Ge-doped GaP (F-43m, 7.7×10²⁰ cm⁻³, 3.12% of Ga sites substituted), neutral dopants arranged periodically, fixed undoped r2SCAN cell, without spin-orbit interaction; LAK on r²SCAN geometries (remark: not checked against measurements; its carriers are neither clearly free nor bound); energy of the conduction valley at L relative to the band edge (undoped host): 0.230 eV; energy of the conduction valley at Γ relative to the band edge (undoped host): 0.665 eV
SiGe (space group F-43m) doped with Mg to 1.5×10²¹ cm⁻³ (6.25% substitution of Ge), chemically ordered alloy, periodic neutral impurities, r2SCAN lattice of the undoped host, spin-orbit coupling neglected; LAK on r²SCAN geometries (remark: not checked against measurements); energy of the conduction valley at L relative to the band edge (undoped host): 0.450 eV
GaAs (space group F-43m) doped with Pb to 1.4×10²¹ cm⁻³ (6.25% substitution of Ga), neutral dopants arranged periodically, fixed undoped r2SCAN cell, without spin-orbit interaction; DFT (r2SCAN) (remark: not checked against measurements; its carriers are neither clearly free nor bound); energy of the conduction valley at L relative to the band edge (undoped host): 0.411 eV
GaP (F-43m) with Cd on 6.25% of the Ga sites (1.5×10²¹ cm⁻³), periodic array of neutral dopants, at the undoped r2SCAN lattice, no spin-orbit coupling; DFT (r2SCAN) (remark: not checked against measurements); energy of the conduction valley at L relative to the band edge (undoped host): 0.186 eV; change on doping in the energy of the conduction valley at L relative to the band edge: -0.046 eV; energy of the conduction valley at Γ relative to the band edge (undoped host): 0.485 eV; change on doping in the energy of the conduction valley at Γ relative to the band edge: -0.016 eV
Ge-doped GaSb (F-43m, 5.5×10²⁰ cm⁻³, 3.12% of Sb sites substituted), ordered doping with neutral centers, lattice parameters constrained to undoped r2SCAN+rVV10 values, excluding spin-orbit coupling; TASK on r²SCAN geometries (remark: not checked against measurements); energy of the conduction valley at L relative to the band edge (undoped host): 0.225 eV; change on doping in the energy of the conduction valley at L relative to the band edge: 0.007 eV; energy of the conduction valley at 0.81 of the way from Γ to X relative to the band edge (undoped host): 0.684 eV; change on doping in the energy of the conduction valley at 0.81 of the way from Γ to X relative to the band edge: 0.012 eV
Se-doped AlSb (F-43m, 5.4×10²⁰ cm⁻³, 3.12% of Sb sites substituted), ordered doping with neutral centers, lattice parameters constrained to undoped r2SCAN+rVV10 values, excluding spin-orbit coupling; LAK on r²SCAN geometries (remark: not checked against measurements; its carriers are neither clearly free nor bound); energy of the conduction valley at L relative to the band edge (undoped host): 0.216 eV; energy of the conduction valley at Γ relative to the band edge (undoped host): 0.706 eV
GaAs (space group F-43m) doped with Ca to 1.4×10²¹ cm⁻³ (6.25% substitution of Ga), neutral dopants arranged periodically, fixed undoped r2SCAN cell, without spin-orbit interaction; LAK on r²SCAN geometries (remark: not checked against measurements); energy of the conduction valley at L relative to the band edge (undoped host): 0.276 eV; change on doping in the energy of the conduction valley at L relative to the band edge: -0.027 eV
Ge-doped AlSb (F-43m, 5.4×10²⁰ cm⁻³, 3.12% of Sb sites substituted), ordered doping with neutral centers, lattice parameters constrained to undoped r2SCAN+rVV10 values, excluding spin-orbit coupling; HSE06 on r²SCAN geometries (remark: not checked against measurements); energy of the conduction valley at L relative to the band edge (undoped host): 0.191 eV; change on doping in the energy of the conduction valley at L relative to the band edge: -0.007 eV; energy of the conduction valley at Γ relative to the band edge (undoped host): 0.527 eV; change on doping in the energy of the conduction valley at Γ relative to the band edge: -0.023 eV
P-doped GaSb (F-43m, 5.5×10²⁰ cm⁻³, 3.12% of Sb sites substituted), ordered doping with neutral centers, lattice parameters constrained to undoped r2SCAN+rVV10 values, excluding spin-orbit coupling; TASK on r²SCAN geometries (remark: not checked against measurements); energy of the conduction valley at L relative to the band edge (undoped host): 0.225 eV; change on doping in the energy of the conduction valley at L relative to the band edge: 0.033 eV; energy of the conduction valley at 0.81 of the way from Γ to X relative to the band edge (undoped host): 0.684 eV; change on doping in the energy of the conduction valley at 0.81 of the way from Γ to X relative to the band edge: 0.063 eV
GaAs (F-43m) with Hf on 3.12% of the Ga sites (6.9×10²⁰ cm⁻³), periodic array of neutral dopants, at the undoped r2SCAN lattice, no spin-orbit coupling; LAK on r²SCAN geometries (remark: not checked against measurements); energy of the conduction valley at L relative to the band edge (undoped host): 0.269 eV; change on doping in the energy of the conduction valley at L relative to the band edge: -0.006 eV